Calculated properties

Q: What does r2SCAN meta-GGA give for an O atom (bonded to 1 Ga and 2 Zn; to 1 In, 1 Ga and 2 Zn without the defect; 3.56 Å from the defect) at an O vacancy holding one H (charge -1; as H on metal; the missing O was bonded to 2 In, 1 Ga and 1 Zn; nearest metals Zn at 1.7 Å, Ga at 1.7 Å, In at 2.0 Å, In at 2.3 Å and Zn at 3.2 Å) in amorphous InGaZnO4 (cooled at 3 K/ps) (remark: such values missed their lab check; a learned potential made the glass; it may ionize in a larger cell; metals trap two of the electrons, and in HSE06 such forms are almost never as stable as charge +1)?
A: The quadrupole coupling C_Q of ¹⁷O is 3.84 MHz and the field-gradient asymmetry η is 0.72.